Simulation summary

initially bare cubic TaN(100), after replacing 7.8 N per nm² by 2 O each, 0.77 nm² cell
functional: r²SCAN+rVV10
remark: a rebuilt layer, which a real surface needn't reach; r2SCAN+rVV10's magnetism here may be an artefact; the slab may be too thin; the starting surface has a lower form
no. of broken back bonds (whole cell): 8

H atom transfer from adsorbed AlH<sub>2</sub>I to the Al-terminated Ni<sub>2</sub>Al<sub>3</sub>(10-11) surface, leaving AlHI*
functional: harmonic transition-state theory on r²SCAN+rVV10//rev-vdW-DF2
remark: the same calculation in rev-vdW-DF2 missed its lab check on barriers
log10 of the forward rate coefficient in s⁻¹ at 200 °C: 8.4
log10 of the forward rate coefficient in s⁻¹ at 300 °C: 9.2
log10 of the forward rate coefficient in s⁻¹ at 400 °C: 9.7
log10 of the site-normalized backward rate constant in s⁻¹ at unit coverages, 300 °C: 9.3
log10 of the reactive sticking probability at 300 °C: 0.0

amorphous indium gallium zinc oxide with an atomic ratio of In:Ga:Zn = 1:3:2, O atom (bonded to 1 In and 2 Ga at 1.84 to 2.18 Å), defect-free, quenched sample 8
functional: LAK on r²SCAN geometries
remark: such values missed their lab check; a learned potential made the glass
¹⁷O NMR quadrupolar coupling parameter C_Q: 4.27 MHz

amorphous indium gallium zinc oxide with an atomic ratio of In:Ga:Zn = 1:2:1, Ga atom (bonded to 4 O; 3.97 Å from the defect) at an O vacancy (charge 0; the missing O was bonded to 1 In and 2 Ga; nearest metals Ga at 1.6 Å, In at 1.9 Å, Ga at 2.4 Å, Zn at 2.8 Å and In at 3.6 Å)
functional: LAK on r²SCAN geometries
remark: such values missed their lab check; a learned potential made the glass
⁷¹Ga quadrupole coupling C_Q (eQV_zz/h): -17.9 MHz

surface-hydroxylated bixbyite-structured Y<sub>2</sub>O<sub>3</sub>(111) bearing 3.1 bridge-bonded OH per nm², C atom (in C2H5Zn; bonded to 3 H and C) of the adsorbed product of the step O-H* + ZnEt2 → O-ZnEt* + C2H6, coverage 0.52 per nm²
functional: r²SCAN on r²SCAN+rVV10 geometries
remark: the product may have lower forms
net Bader charge of the carbon atom in the ground state: 0.01 e
q<sub>Bader</sub>(C) with the core hole (hole charge included): -1.07 e
adsorbate's uptake of Bader electrons in response to core ionisation (overstates the charge transfer): 0.13

bare molybdenum (110) substrate, band of the bend of CH bonded to two C and two Mo (the 3rd highest in wavenumber of 3 such; one mode per cell) at the reacting site after the step aniline → NHPh* + H* (aniline dissociates at a bond to H), 1.1 nm² cell
functional: DFT-PBEsol
remark: such values missed their lab check in r2SCAN+rVV10; the product may have lower forms
harmonic frequency: 799 1/cm

rhombohedral lanthanum aluminate (R-3c), F substituting for O next to Ca substituting for La, charge 0
functional: DFT (r2SCAN)
remark: such values missed their lab check, which had only other elements
initial-state chemical shift of the Al 2p binding energy with respect to the defect-free host, averaged over 2 atoms located 2.5 Å from the center of the defect: 0.24 eV

wurtzite AlN co-doped with Zn (8.33% of cation sites) and Zr (8.33% of cation sites), (0001) film at +2% biaxial strain, one quasi-random Al40Zn4Zr4N48 cell, uniform polarization reversal through the layered hexagonal structure
functional: r²SCAN+rVV10
remark: not checked against measurements
polarization reversal barrier: 230.4 meV per formula unit
energy of the switched state relative to the initial state, with the dopant sites unchanged: -1.4 meV per formula unit
ferroelectric polarization P<sub>s</sub> along c, half of the total reversal 2P_s: 114.9 μC/cm²